Computed values

RPBE predicts that a lone molybdenum adatom on Mo(211) (remark: the same calculation in r2SCAN+rVV10 missed its lab check on metal adatoms) has an adatom adsorption energy, E_ads = E(slab+atom) − E(slab) − E(atom) of -4.872 eV.
r²SCAN predicts that Mo2C [Pbcn] has an E_form (against diamond) of -0.2 eV atom⁻¹.
ωB97X-D3(BJ) predicts that gaseous Fe(C6H6)⁺ (quartet, cation of: (benzene)iron) (remark: a structure keeps a stray imaginary mode) has an E_ZPE of 2.773 eV.
r²SCAN predicts that a Si-centred dangling bond with O₂Si back-bonds near the interface of SiO2 grown on Si(110) (1.4 Å into the amorphous SiO2 from interface 1, total charge 0, reaction: Si-H + H2O → Si-OH + H2) (remark: one path at one site in one model; the products have a lower arrangement; not checked against measurements) has an ETS − EFS of 1.75 eV and a reaction energy of -0.09 eV.
r²SCAN predicts that an O atom (neighbours Zn at 1.90 Å (which has 4 O), Zn at 1.91 Å (3 O), Zn at 1.93 Å (4 O); 2.94 Å from the defect) at an O vacancy holding two H (charge 0; as two H on metals; the missing O was bonded to 1 Ga and 3 Zn; nearest metals Zn at 1.6 Å, Ga at 1.9 Å, Zn at 1.9 Å, Zn at 3.0 Å and Zn at 3.2 Å) in amorphous Ga-Zn-O with Ga:Zn = 1:2 (remark: such values missed their lab check; a learned potential made the glass) has an electric quadrupole coupling constant C_Q of the O-17 nucleus of 4.77 MHz and a η (EFG) of 0.50.
r2SCAN+rVV10 gives Hf(OEt)4 adsorbed on hydroxylated α-Al2O3(0001), with 15.3 bridging OH per nm² (coverage 0.73 per nm², intact) a min. d(Hf–O), adsorbate Hf to surface O of 2.29 Å, a min. d(H···O), H-bond with surface O-H as the donor of 1.74 Å, a largest Hf-O bond length change upon adsorption of 0.077 Å and a largest C-O bond length change upon adsorption of 0.020 Å.
ωB97X-D3(BJ) predicts that gaseous Ru(acac)2(CO)2⁻ (doublet, anion of: bis(acetylacetonato)dicarbonylruthenium) has a minimum center–ligand bond length r(Ru–O) of 2.143 Å, a longest Ru(center)–O(ligand) distance of 2.435 Å, a Ru–C distance (center to ligand) of 1.835 Å, an angle C-Ru-C of 89 degrees, a narrowest C–Ru–O angle of 92 degrees and a maximum C–Ru–O valence angle of 177 degrees.
PBEsol predicts that the band of the antisymmetric Si-H stretch of SiH3 bonded to Si (one mode per cell) at the reacting site after the step Si2H6(g) → Si2H5* + H* (at the two atoms of one dimer (bare Si and bare Si)) on clean Si0.25Ge0.75(001)-2×1 (2.5 nm² cell) (remark: the product may have lower forms) has a harmonic vibrational frequency of 2148 cm-1.
ωB97M-V//ωB97X-D3(BJ) gives gaseous B(CF3)Cl2 (name: dichloro(trifluoromethyl)borane) (remark: not checked against measurements) an electron affinity at the fixed neutral geometry of 0.43 eV, an AEA of 1.01 eV and a first VDE of the corresponding monoanion of 1.94 eV.
r2SCAN molecular dynamics predicts that one impact of a neutral 25 eV Ar atom on clean m-HfO2(-111) (incident along the normal, aimed at a point 0.1 Å from the highest Hf atom, on a line that passes 1.69 Å from O at the top and 0.10 Å from Hf 0.9 Å below the top, slab at 0 K, depths below the host's highest atom, negative above it) (remark: one trajectory, not a mean) has a substrate kinetic energy Ek at 39.4 fs of 11.67 eV, a substrate kinetic energy Ek at 48.5 fs of 10.33 eV, a substrate kinetic energy Ek at 57.3 fs of 8.68 eV, a substrate kinetic energy Ek at 66.1 fs of 8.10 eV, a substrate kinetic energy Ek at 108 fs of 4.20 eV and a substrate kinetic energy Ek at 150 fs of 4.30 eV.
harmonic transition-state theory on r2SCAN+rVV10//rev-vdW-DF2 predicts that the reaction Rh(C2H4)(Cp)* → Rh(Cp)* + C2H4* on Al/Rh-terminated RhAl(110) (remark: the same calculation in rev-vdW-DF2 missed its lab check on barriers; no saddle, as the path falls straight to the products) has a log₁₀ of the forward rate constant kf (s⁻¹) at 200 °C of 6.7, a log₁₀ of the forward rate constant kf (s⁻¹) at 300 °C of 7.9, a log₁₀ of the forward rate constant kf (s⁻¹) at 400 °C of 8.7 and a log10 of the site-normalized backward rate constant in s⁻¹ at unit coverages, 300 °C of 2.6.
RPBE//rev-vdW-DF2 predicts that the surface dissociation step CH3CH* + * → CH3C* + H* on Al/Co-terminated CoAl(110) has a transition-state energy relative to the adsorbed reactant of 0.01 eV.
BEEF-vdW on rescaled rev-vdW-DF2 geometries predicts that substitutional Pt at the W site 1.2 Å below the Si-terminated (112) surface of tetragonal WSi2 (remark: the same calculation in rev-vdW-DF2 missed its lab check on pure metals) has an energy to replace one tungsten atom with platinum using the elemental solids as reservoirs of 0.04 eV and a segregation energy relative to the equivalent site 5.1 Å below the surface (negative if this site is favored) of -1.05 eV.
r2SCAN-D4//ωB97X-D3(BJ) predicts that the gas-phase dissociative ionization e⁻ + Ga(NMe2) → Ga + NMe2⁺ + 2 e⁻ (remark: not checked against measurements; a ground state's spin is unsure; the ion is taken intact, though it has a lower isomer) has a thermochemical threshold at 0 K of 11.59 eV.
ωB97X-D3(BJ) predicts that gaseous Si(NMe2)3(OiPr) (name: tris(dimethylamino)(isopropoxy)silane) has a Si–N distance (center to ligand) of 1.719 Å, a R_Si–O of 1.649 Å, a smallest angle between two Si–N bonds at the same Si atom of 106 degrees, a maximum N-Si-N angle of 114 degrees, a narrowest N–Si–O angle of 103 degrees and a maximum N–Si–O valence angle of 115 degrees.
HSE06 on r2SCAN geometries gives a Ga atom (bonded to 5 O at 1.84 to 2.29 Å) in amorphous In-Ga-Zn oxide (In:Ga:Zn = 1:1:2) (defect-free, quenched sample 1) (remark: such values missed their lab check; a learned potential made the glass) a NQCC C_Q for Ga-71 of 23.8 MHz.
ωB97M-V//r2SCAN+rVV10 gives the reaction OH* + imidazole → N2C3H3* + H2O on amorphous SiO2 with 4.1 OH per nm² (1.45 nm² cell) (remark: r2SCAN+rVV10 missed its lab check on barriers; one patch of a glass that a learned potential made; the reference surface relaxed to a lower form; the slab has a lower form) a transition-state level, with the zero of energy at the separated reactants of 0.91 eV.
RPBE on rescaled r2SCAN geometries predicts that a free-standing 0.18 nm thick (100) film of Cu [Fm-3m] (1 atomic layer, 300 K, current along [011]) (remark: not checked against measurements) has a G_ball/W (ΔEF = -0.2 eV) of 3.02 G₀/nm, a G_ball/W (ΔEF = -0.1 eV) of 3.06 G₀/nm, a G_ball/W (ΔEF = +0.1 eV) of 3.15 G₀/nm and a G_ball/W (ΔEF = +0.2 eV) of 3.20 G₀/nm.
DD-PBE0 on HSE06 geometries predicts that a platinum substitutional neighboring a nitrogen substitutional in Si (charge 0, spin 1/2, about C1 symmetry, nucleus: Si with 4 Si at 2.35 to 2.38 Å, 3.81 Å from the atom with the most spin) (remark: this charge is never the stable one; the isotropic part lacks core polarization) has an isotropic hyperfine interaction with the ²⁹Si nucleus of -34.7 MHz and a ²⁹Si anisotropic hyperfine parameter b (with A∥ = a + 2b) of -4.00 MHz.
rev-vdW-DF2 gives the N(CH3)2 adsorbate on the Hf/N-terminated HfN(100) facet (remark: the program warned about an electronic state) a minimum bond length from adsorbed-species nitrogen to surface hafnium of 2.09 Å, a C–H bond distance in the adsorbate of 1.11 Å and a C–N bond distance in the adsorbate of 1.45 Å.
r2SCAN-D4//PBE0-D3(BJ) predicts that the gas-phase reaction SiBrI3 → SiI3 + Br (remark: not checked against measurements) has a molar reaction enthalpy at 298 K of 331.6 kJ/mol.
optB88-vdW//rev-vdW-DF2 gives an adlayer of NH on the Al-terminated (110) surface of Al3Ti (1.4 nm² cell) (remark: not checked against measurements; lies above a mixture of thinner and denser layers in rev-vdW-DF2) an adlayer formation energy per adsorbate at 6.4/nm², with gaseous NH3 and H2 as reference states of -0.99 eV, an adlayer formation energy per adsorbate at 8.6/nm², with gaseous NH3 and H2 as reference states of -0.94 eV and an adlayer formation energy per adsorbate at 10.7/nm², with gaseous NH3 and H2 as reference states of -0.93 eV.
rev-vdW-DF2 with spin-orbit coupling predicts that monolayer H-MoTe2 on a polar monolayer of α-In2Se3-type Ga2S3 (1×1 on 1×1 cells, the polar layer strained to fit, the polar layer's dipole away from H-MoTe2, which lies on its sixfold side) (remark: not checked against measurements) has a valence band offset (H-MoTe2's edge minus the polar layer's) of 1.558 eV, a valence band edge of H-MoTe2 relative to the vacuum below the polar layer of -3.789 eV, a conduction band offset (H-MoTe2's edge minus the polar layer's) of 0.868 eV and a conduction band edge of H-MoTe2 relative to the vacuum below the polar layer of -2.753 eV.
PBEsol ΔSCF on r2SCAN geometries predicts that a vacancy of Ge next to interstitial F in diamond-cubic Ge [Fd-3m] (at the measured lattice, charge +1, atom: F with 1 Ge at 1.84 Å, part of the defect) (remark: such values missed their lab check, which had only other elements; one k-point can split like atoms by about 0.3 eV; less sure, as charge may have moved towards the hole) has a F 1s core-level binding energy shift relative to interstitial F in charge state -1 of 1.99 eV.
r2SCAN on r2SCAN+rVV10 geometries predicts that Y in place of Zr at the 180° domain wall on (010) in polar orthorhombic (Pca21) ZrO2 (with the tetragonal pattern kept and the polar layers in register, charge -1, defect at (0, 0, 0) of the non-polar parent's cell, one defect per 54 Å² of wall, wall moving with oxygen staying in its cation tetrahedron) (remark: not checked against measurements; uncorrected for its images' field, which can attract the wall) has an energy barrier for the DW to step through the point defect, easy direction of motion of 0.099 eV, an activation energy of the single wall step that crosses the defect, taken in the harder direction of 0.217 eV, an overall energy barrier for the domain wall to pass the defect, easier direction of 0.217 eV and an Ea for domain-wall motion past the defect (overall, hard direction) of 0.275 eV.
DD-PBE0 on HSE06 geometries predicts that a carbon vacancy neighboring aluminum incorporated on the silicon sublattice in 4H-SiC [P63mc, #186] (4H polytype, charge -2, spin 1/2, on the hexagonal site of Si and the quasi-cubic site of C, about Cs symmetry, nucleus: Si with 3 C at 1.90 to 1.94 Å, with the most spin, mean of 2 alike) (remark: the isotropic part lacks core polarization) has an isotropic hyperfine interaction with the ²⁹Si nucleus of -330 MHz and a ²⁹Si anisotropic hyperfine parameter b (with A∥ = a + 2b) of -29.5 MHz.
HSE06 on r2SCAN geometries predicts that an In atom (bonded to 6 O; 3.52 Å from the defect) at an O vacancy holding two H (charge +2; as one H on metal and a hydroxyl; the missing O was bonded to 2 In and 1 Ga; nearest metals Ga at 1.9 Å, In at 2.0 Å, In at 2.3 Å, Ga at 3.3 Å and Zn at 3.6 Å) in a-InGaZnO4 (cooling rate 3 K/ps) (remark: such values missed their lab check, which had only other elements; a learned potential made the glass; the sign means little, as η is near 1) has a ¹¹⁵In quadrupolar coupling constant C_Q of -146 MHz.
LAK predicts that Zr5Sb4 [P63/mcm, #193] (r2SCAN structure) has a (ρ₀λ)_a, constant mean free path of 25.3 ×10⁻¹⁶ Ω m², a (ρ₀λ)_c, constant mean free path of 12.7 ×10⁻¹⁶ Ω m² and a resistivity scaling figure of merit ρλ (constant-λ approximation, from orientation-averaged σ) of 19.0 ×10⁻¹⁶ Ω m².
transition-state theory on ωB97M(2)//PBE0-D3(BJ) gives the gas-phase reaction ZrMe4 + H2S → ZrMe3(SH) + CH4 (remark: not checked against measurements; the barrier from the reactants' complex may be much higher) a log10 of the reaction frequency per molecule (s⁻¹) in 100 Pa of co-reactant at 200 °C of 0.3, a log10 of the reaction frequency per molecule (s⁻¹) in 100 Pa of co-reactant at 300 °C of 0.8 and a log10 of the reaction frequency per molecule (s⁻¹) in 100 Pa of co-reactant at 400 °C of 1.2.
RPBE//rev-vdW-DF2 predicts that the reaction IrCp(CO)2(g) + 5 HCOOH(g) → Ir(s) + 12 CO(g) + 15/2 H2(g) (remark: this method missed its lab check, putting depositions too far uphill) has a ΔE_elec of reaction of 11.24 eV, a Gibbs free energy of reaction at 200 °C and 1 bar partial pressure of each gas of 0.19 eV, a Gibbs free energy of reaction at 300 °C and 1 bar partial pressure of each gas of -1.68 eV and a Gibbs free energy of reaction at 400 °C and 1 bar partial pressure of each gas of -3.56 eV.
detailed balance with unit sticking on optB88-vdW//rev-vdW-DF2 gives atomic F adsorbed on Ni/Si-terminated NiSi(010) (axes b < a < c) (remark: the same calculation in rev-vdW-DF2 missed its lab check on binding energies) a common logarithm of the desorption rate coefficient k_des in s⁻¹ at 200 °C of -42.8, a common logarithm of the desorption rate coefficient k_des in s⁻¹ at 300 °C of -32.8 and a common logarithm of the desorption rate coefficient k_des in s⁻¹ at 400 °C of -25.8.
LC-ωPBE-D3(BJ)/SMD//B3LYP-D4 predicts that the aqueous cleavage of the Ge-Ge bond of GeH3-GeH3 (a cluster model of germanium) by F⁻ (3 further explicit waters, etchant at 1 mol/L, direct path with no adduct) (remark: this method missed its lab check; ωB97M-V's barriers for Ge and SiGe are far above those from measured etch rates) has a ΔG‡(25 °C, largest rise from reactants or any earlier minimum) of 165.5 kJ/mol and a per-bond log10 TST rate (rate in s⁻¹) for 1 M etchant at T = 25 °C of -16.2.